First-principles data

Crystal; System; Functional; Remark; Reaction energy (each species adsorbed separately) [eV]
reaction SiN(CH3)2* → N(CH3)2* + Si* on Si-terminated tetragonal MoSi2(112); -; rev-vdW-DF2; not checked against measurements; -0.44
the reaction Rh(hfac)(CO)* → Rh(CO)* + hfac* on Rh(211); hfac: hexafluoroacetylacetonate; optB88-vdW//rev-vdW-DF2; this method puts whole depositions too far uphill; 0.01